First-principles data

According to WC, cubic La4Sn3 in I-43d, cubic has an energy of formation of -0.79 eV per atom.